Computed values

crystal, symmetry, case, theory, remark, result
"hydroxylated monoclinic HfO2(001), with 7.6 bridging OH per nm²", -, "reaction O-H* + GaMe3 → O-GaMe2* + CH4 (first ligand exchange), calculated in a cell of 1.06 square nanometers", RPBE//r²SCAN+rVV10, not checked against measurements, adsorption energy E_ads of the reactant (negative = exothermic) 0.25 eV; energy of the separated products relative to the separated reactants -0.48 eV; E(separated products) − E(separated reactants) at the best site found -1.18 eV; ΔE_rxn from separated reactants to products still adsorbed on the surface -0.37 eV; ΔE_des (gaseous product) -0.11 eV
zinc-blende AlAs, F-43m, "S on As's site, charge +1", hybrid DFT (HSE06), -, d(S–Al) for the 4 closest Al atoms 2.47 Å; S–Al stretching force constant for the 4 nearest Al neighbors 2.1 eV/Å²
"borophosphosilicate glass (Si28B6P4O75, B:P:Si = 3:2:14)", -, "reaction B-O + NH3 → B-NH2 + H-O of one molecule with one B-O bond, at a representative 1.36 Å B–O bond, attacked B coordinated by 3 O, leaving O by 1 B and 1 Si, B–O–Si angle 127°", r²SCAN on r²SCAN+rVV10 geometries, not checked against measurements; the glass is a bond-switching model, pre-reaction complex (PRC) formation energy from the free gas molecule and the empty glass host -0.56 eV
zb-Al0.75Sc0.25N:In with In on 8.33% of cation sites, -, "0 GPa, Al32Sc12In4N48 quasirandom supercell, single configuration", r²SCAN+rVV10, -, mean Bader net atomic charge on aluminum 2.48 e; mean Bader net atomic charge on scandium 1.87 e; mean Bader net atomic charge on indium 1.49 e; mean Bader net atomic charge on nitrogen -2.25 e
one F atom replacing one O atom in amorphous In-Ga-Zn oxide (In:Ga:Zn atomic ratio 3:2:1), -, "parent site O, CN = 3: Zn (2.01 Å), In (2.04 Å), In (2.10 Å)", hybrid DFT (HSE06), a learned potential made the glass; not checked against measurements; one site in one model, "O vacancy filling energy relative to ½F2 (q = 0 empty, q = +1 filled, E_F at the CBM, negative if exothermic) -4.16 eV; O vacancy filling energy relative to ½F2 (q = +2 empty, q = +1 filled, E_F at the CBM, negative if exothermic) -4.06 eV"
hydrolysis of the Ge–O bond in the GeO2 cluster model GeCl3-OGeH3 by H2O in aqueous solution, -, "3 additional explicit water molecules, pure water, associative mechanism", LC-ωPBE-D3(BJ)/SMD//B3LYP-D4, this method missed its lab check; the vibrations don't confirm a saddle, ΔG‡ at 25 °C (maximum rise in G from the reactants or any prior minimum) 43.7 kJ mol⁻¹; common logarithm of the transition-state theory (TST) rate per bond per second in pure water at 25 °C 5.1
cubic Dy2O3, -, "As incorporated on the O sublattice, chemical potentials referenced to the elemental phases", hybrid DFT (HSE06), an unsure finite-size correction; the guest's 4f shell is frozen; not checked against measurements, ΔE_f(q = +5) with the Fermi energy at the VBM -3.45 eV
gas-phase dissociation AlH2(hmds)⁺ → AlH2 + hmds⁺ (rearranged), -, hmds: bis(trimethylsilyl)amido, ωB97M-V//ωB97X-D3(BJ), not checked against measurements, dissociation energy D_0 2.26 eV
"SiO2(101) (α-cristobalite, 4.9 single silanols/nm²)", -, "band of the bend of OH bonded to Si (the higher in wavenumber of 2 such; one mode per cell) at the reacting site after the step O-SiH3* + H2O → O-SiH2(OH)* + H2 (earlier: SiH3(NiPr2) binds at O-H and loses NiPr2 as HNiPr2), cell covering 1.6 square nanometres", DFT (PBEsol), "not checked against measurements; the product may have lower forms; rough, from few k-points", IR intensity per cell summed over both in-plane directions 120 km/mol
β-Si3N4, P63/m, "Ge on Si's site next to O on N's site, charge -1, on the N site with 3 Si at 1.73 Å, atom: Ge with 3 N at 1.95 to 2.01 Å, part of the defect", DFT (r2SCAN), -, Ge Bader charge q (ground state) 1.11 e
"H-transfer step from adsorbed MoO2(C2H5)I to the Mo(110) surface, MoO2(C2H5)I* → MoO2(C2H4)I* + H*", -, -, harmonic transition-state theory on RPBE//rev-vdW-DF2, -, "base-10 logarithm of the forward reaction rate constant in s⁻¹ at 200 °C 5.0; base-10 logarithm of the forward reaction rate constant in s⁻¹ at 300 °C 6.3; base-10 logarithm of the forward reaction rate constant in s⁻¹ at 400 °C 7.2; log₁₀(k_−1/s⁻¹), reverse step, per site with θ = 1 for each reacting adsorbate, T = 300 °C 3.1"
adsorbed Ni atom on the mixed Ni–Si termination of L1_2-ordered Ni3Si(100), -, surface atoms displaced to the lowest-energy structure found in the as-cut cell, RPBE, the same calculation in r2SCAN missed its lab check on pure metals' adatoms; uses lower magnetic states in which it wasn't relaxed, "migration activation energy 0.16 eV; effective diffusion barrier, formation energy plus migration barrier, stoichiometric crystal at 300 °C 0.71 eV"
H-terminated AlN(0001) apart from the reaction site, -, "reaction GaCH3(g) + NH2* → NH(GaH(CH3))* (insertion in a surface bond) at a surface Al atom, fractional H surface coverage 0.75, Al-H at a neighbouring site, slab supercell with 1.00 nm² surface area per side", r²SCAN+rVV10, the surface rearranged as it relaxed, "ZPE correction to the apparent activation barrier, measured from the separated reactants -0.08 eV; zero-point energy correction to the reaction energy from the separated reactants to the product -0.02 eV"
the reaction CH3C(N)NCO* → CH3CN* + NCO* on Cu(111), -, -, rev-vdW-DF2, not checked against measurements, "surface reaction energy ΔE, each adsorbate in its own cell -0.10 eV"
the reaction Si2H6* → 2 SiH3* on Si-terminated tetragonal WSi2(112), -, -, harmonic transition-state theory on rev-vdW-DF2, this method missed its lab check on barriers, "base-10 logarithm of the forward reaction rate constant in s⁻¹ at 200 °C 6.4; base-10 logarithm of the forward reaction rate constant in s⁻¹ at 300 °C 7.4; base-10 logarithm of the forward reaction rate constant in s⁻¹ at 400 °C 8.1; log₁₀(k_−1/s⁻¹), reverse step, per site with θ = 1 for each reacting adsorbate, T = 300 °C -4.6; reactive sticking coefficient at 300 °C (log10) -4.6"
amorphous In-Ga oxide (In:Ga = 1:1), -, "O atom (bonded to 2 In and 1 Ga; 2.73 Å from the defect) at interstitial H (charge -1; as H on metal; nearest metals In at 1.9 Å, In at 2.0 Å, Ga at 2.6 Å, In at 2.9 Å and Ga at 3.4 Å)", DFT (r2SCAN), such values missed their lab check; a learned potential made the glass; usually not the lowest form at this charge; includes a lasting rearrangement of the glass, C_Q(¹⁷O) 4.33 MHz; asymmetry η_Q of the quadrupole coupling tensor 0.47
Ir(CH2CHCH2)2* dissociation into Ir(CH2CHCH2)* and CH2CHCH2* on the Al/Ir-terminated IrAl(110) surface, -, -, optB88-vdW//rev-vdW-DF2, "the same calculation in rev-vdW-DF2 missed its lab check; a bond is so stretched that an adsorbate may be little more than its pieces; no saddle, and the path may rise further", proposed-path barrier height above the adsorbed initial state 0.36 eV
dissociative attachment process e + Si2F6 → SiF3 + SiF3⁻ in the gas phase, -, parent molecule: hexafluorodisilane, B2GP-PLYP-D3(BJ)//ωB97X-D3(BJ), not checked against measurements, thermochemical reaction threshold ΔE(0 K) 1.31 eV
W(110)/m-HfO2(010)/W(110) MIM structure with 5.6 added oxygen atoms per nm², -, O atom (bonded to 3 W at 2.06 to 2.23 Å and 1 Hf at 2.06 Å; 1.2 Å outside the electrode's outer plane) in a stack, r²SCAN ΔSCF, atoms' shifts narrowly missed their lab check; one small model of the interface; the oxide's binding energies are probably too high, "O 1s binding energy relative to the Fermi level, calibrated to one measured line 531.37 eV"
aqueous reaction in which the HO2⁻ anion oxidizes the germanium–silicon bond of the SiGe model cluster Ge(SiH3)F2-SiH3, -, "extra explicit H2O: 3, etchant: 1 mol/L, reaction type: multistep oxidation", ωB97M-V/SMD//B3LYP-D4, this method missed its lab check; ωB97M-V's barriers for Ge and SiGe are far above those from measured etch rates, "activation free energy at 25 °C (largest rise from the reactants or any earlier minimum, on or off the pathway) 62.8 kJ mol⁻¹; per-bond log10 TST rate (rate in s⁻¹) for 1 M etchant at T = 25 °C 1.8; log k_2 (Eyring, per bond, k_2 in M⁻¹ s⁻¹, 25 °C, infinite dilution) 9.3"
"Br/Si(100), coverage 5.1 Br nm⁻², adsorbed on the clean p(2×2) buckled-dimer reconstruction", -, "removal of one surface atom as SiBr(g), simulation cell with a 1.18 nm² cross-section parallel to the surface", r²SCAN+rVV10, not checked against measurements; an upper bound, "energy of removal at the most favourable site found, using surface ligands where any are needed 6.09 eV"
clean (111) surface of platinum, -, "full inhibitor layer of bis(dimethylamino)dimethylsilane (bound by SiMe2(NMe2)2 → SiC6H17N2* + ½ H2), 1.67 nm² slab cell, inhibitor loading 1.2 molecules/nm²", r²SCAN+rVV10, this method missed its lab check on layers' densities and losses; another form might fill its gaps, average reaction energy per molecule -1.84 eV; adsorption reaction energy of the weakest-bound molecule in the layer (negative = exothermic) -1.44 eV
cubic SrTiO3, "Pm-3m, #221", "Pb incorporated on the Sr sublattice, chemical potentials referenced to the elemental phases", rev-vdW-DF2 with HSE06 band edges, not checked against measurements, formation energy with the Fermi level at midgap 4.50 eV; thermodynamically stable charge state at E_F = E_VBM + E_g/2 0.00 e
amorphous InGaZnO4 quenched at 3 K/ps, -, "Ga atom (bonded to 4 O at 1.80 to 1.90 Å) (the lower in coupling of 2 such), defect-free, melt-quenched sample 1", DFT (r2SCAN), such values missed their lab check; a learned potential made the glass, ⁷¹Ga C_Q 13.7 MHz; asymmetry η_Q of the quadrupole coupling tensor 0.42
cubic BAs, F-43m, "Be on B's site, charge -1, no free-carrier scattering, 1e20 defects/cm³", HSE06 (partly with r²SCAN force constants) + T-matrix and Boltzmann transport, the same calculation in r2SCAN missed its lab check on dopants that give free carriers, average phonon-defect scattering rate at 1.5 THz 0.058 ns⁻¹; average phonon-defect scattering rate at 2 THz 0.19 ns⁻¹; average phonon-defect scattering rate at 3 THz 1.2 ns⁻¹; average phonon-defect scattering rate at 4 THz 8.7 ns⁻¹; average phonon-defect scattering rate at 6 THz 31 ns⁻¹; average phonon-defect scattering rate at 8 THz 22 ns⁻¹
two-atom system of uncharged Mn and Sb in free space, -, "lowest state found, head-on (180° c.m. scattering), c.m. energies", scalar-relativistic MP2, not checked against measurements, internuclear separation at closest approach for E = 1 eV 2.132 Å; internuclear separation at closest approach for E = 3 eV 1.949 Å; internuclear separation at closest approach for E = 10 eV 1.682 Å; internuclear separation at closest approach for E = 30 eV 1.410 Å; internuclear separation at closest approach for E = 100 eV 1.117 Å; internuclear separation at closest approach for E = 300 eV 0.861 Å
cyclo[CH(SiI2)CHCHCHCH]* → cyclo[CH(SiI)CHCHCHCH]* + I* on Ni-terminated δ-Ni2Si(100) (axes b < a < c), -, -, r²SCAN+rVV10//rev-vdW-DF2, the same calculation in rev-vdW-DF2 missed its lab check, activation energy from the adsorbed reactant 0.06 eV
adsorbed CH3CH2OH on Rh(111) with preadsorbed Cl at 6.0 atoms/nm², -, 1.01 nm² of surface per periodic cell, rev-vdW-DF2, -, Bader charge on the adsorbate (net) 0.10 e; adsorbate-induced work function change -0.60 eV; highest harmonic vibrational frequency of the adsorbate 3467 cm-1
gaseous ZrCl2, -, name: zirconium dichloride, r²SCAN-D4//ωB97X-D3(BJ), not checked against measurements, adiabatic ionisation energy 7.20 eV; vertical electron affinity 1.22 eV; EA (adiabatic) 1.33 eV; vertical detachment energy (VDE) of the anion 1.39 eV
zb-AlN:B with B on 8.33% of cation sites, -, "0 GPa, Al44B4N48 quasirandom supercell, single configuration", HSE06 on r²SCAN+rVV10 geometries, not checked against measurements, "E_VBM − E_VBM(wurtzite), aligned at the anions -0.13 eV; lowest unoccupied level relative to that of the wurtzite phase, aligned at the anions -1.45 eV"
zirconium-doped wurtzite GaN (6.25% of the cation sites) with 2.08% compensating cation vacancies, -, "0 GPa, Ga44Zr3N48 quasirandom supercell, single configuration", DFT (r2SCAN), not checked against measurements, "low-frequency dielectric constant for E ⊥ c, clamped cell 10.23; static dielectric constant along c at fixed strain 11.65"
diffusion of the Ti vacancy along the (011) twin boundary in C54 TiSi2, -, a < b < c, RPBE, not checked against measurements, "ΔE_m ([100]) 3.78 eV; ΔE_m ([01-1]) 2.33 eV; lowest activation energy for migration along the boundary minus that in the bulk -1.24 eV; migration barrier in the easiest direction minus the bulk's, plus the segregation energy -1.61 eV"